Simulation summary

With RPBE//rev-vdW-DF2, we obtain for atomic H adsorbed on Ru/Si-terminated CsCl-type RuSi(110) (remark: the same calculation in rev-vdW-DF2 missed its lab check) a reaction energy of formation from gaseous H₂ of -0.09 eV.

With HSE06 (relaxed in HSE06), we obtain for substitutional N on the O site in amorphous In-Zn-O (In:Zn = 1:1) (site: O, original coordination: 3 In (2.08, 2.12, 2.15 Å), Fermi level: CBM, reference states: ½N₂ and ½O₂) (remark: a learned potential made the glass; not checked against measurements, and a related check on crystals missed; one site in one model; may include the glass's own relaxation) an E^f (q = 0) of 4.46 eV and an E^f (q = -1) of 4.10 eV.

Calculations on substitutional N on the O site in amorphous In-Zn-O (In:Zn = 5:1) (Q = 0, N coordination: 3 × In at 2.10, 2.18, 2.29 Å) with r2SCAN (remark: a learned potential made the glass) yield a net Bader charge of that nitrogen atom of -1.13 e.

Calculations on Ag_Zn in ZnO (zinc monoxide) (defect charge +1, total spin 1, approximate point group Cs) with PBEsol on HSE06 geometries yield a total spin population on the Ag atoms of 0.49 electrons, a total spin population on the O atoms of 1.30 electrons and a total spin population on the Zn atoms of 0.20 electrons.

Calculations on the polar dissociation of an isolated IrCl₂(OH) molecule to IrCl₂⁺ and OH⁻ by electron impact with PBE0-D3(BJ)//ωB97X-D3(BJ) (remark: not checked against measurements; a ground state's spin is unsure) yield a thermochemical threshold at 0 K of 10.77 eV.

With r2SCAN+rVV10, we obtain for Sc-substituted wurtzite GaN (8.33% cation-site substitution) ((0001) film, +1% biaxial strain, Ga₄₄Sc₄N₄₈ SQS cell, homogeneous polarization switching via the h-BN-like structure) (remark: this method missed its lab check; real films switch at far lower fields) an intrinsic coercive field from the maximum slope of the switching path, forward of 36.9 MV/cm and an intrinsic coercive field from max. dE/dP along the path, backward switching of 37.0 MV/cm.

Calculations on a pair of neutral Ni and Kr atoms in vacuum (state: lowest found, energy reference: free atoms) with scalar-relativistic MP2 (remark: not checked against measurements; far from CCSD(T), as second order isn't enough) yield a pair potential V(r) at r = 1.4 Å of 13.81 eV, a pair potential V(r) at r = 1.5 Å of 7.549 eV, a pair potential V(r) at r = 1.6 Å of 3.636 eV and a pair potential V(r) at r = 1.8 Å of 0.442 eV.

Calculations on an isolated pair of neutral N and K atoms (lowest electronic state found, head-on collision, by centre-of-mass energy) with scalar-relativistic PBE0 (remark: not checked against measurements) yield a distance of closest approach r_0 at E = 1000 eV of 0.3339 Å and a distance of closest approach r_0 at E = 3000 eV of 0.2021 Å.

With LAK on r2SCAN geometries, we obtain for an In atom (bonded to 7 O; 3.71 Å from the defect) at an O vacancy holding one H (charge -1; as H on metal; the missing O was bonded to 2 In and 2 Zn; nearest metals Zn at 1.8 Å, Zn at 1.9 Å, In at 2.1 Å, In at 2.5 Å and Zn at 3.6 Å) in amorphous oxide with a metal composition of In:Ga:Zn = 4:2:3 (remark: such values missed their lab check, which had only other elements; a learned potential made the glass; it may ionize in a larger cell; metals trap two of the electrons, and in HSE06 such forms are almost never as stable as charge +1) a QCC C_Q for In-115 of -98 MHz.

With r2SCAN, we obtain for an O atom (bonded to 1 In, 1 Ga and 1 Zn; 2.51 Å from the defect) at interstitial H (charge -1; as a hydroxyl; nearest metals Zn at 2.3 Å, In at 2.6 Å, In at 2.7 Å, In at 3.0 Å and In at 3.0 Å) in amorphous oxide with a metal composition of In:Ga:Zn = 2:1:1 (remark: not checked against measurements; a learned potential made the glass; it may ionize in a larger cell; metals trap two of the electrons, and in HSE06 such forms are almost never as stable as charge +1; without the cell's charged background, about 0.2 eV higher per unit of positive charge; with the core hole its sign may differ) an initial-state O 1s binding energy relative to the average for oxygen in the defect-free film of -0.20 eV and an initial-state O 1s core-level binding energy shift relative to the same atom in the defect-free structure of 0.01 eV.

Calculations on a Ti atom (in I3Ti; bonded to 3 I, and to 3 Si of the surface) of reacted TiI4 (split into I3Ti (on Si) and I (on Si)) on Si(100)-p(2×2) (clean, buckled dimers) (surface concentration Γ = 0.85 nm⁻²) with r2SCAN on r2SCAN+rVV10 geometries (remark: other products may be lower) yield a Q_Bader of Ti (ground state) of 1.40 e.

With transition-state theory on optB88-vdW//r2SCAN+rVV10, we obtain for the reaction Ru(EtCp)2 → C14H17Ru* + H* (by C-H scission; Ru(EtCp)2 = bis(ethylcyclopentadienyl)ruthenium) at a full inhibitor layer of acetic acid (bound by AcOH → C2H3O2* + ½ H2; 6.8 per nm²), less one molecule per cell, on bare Co(0001) (1.47 nm² cell, gas at 10 Pa) (remark: not checked against measurements; assumes that the H is carried off; with estimated vibrations) a log10 of net reaction events per site per second at 150 °C, disregarding competing reactions of -6.1, a log10 of net reaction events per site per second at 250 °C, disregarding competing reactions of -5.2 and a log10 of net reaction events per site per second at 350 °C, disregarding competing reactions of -4.5.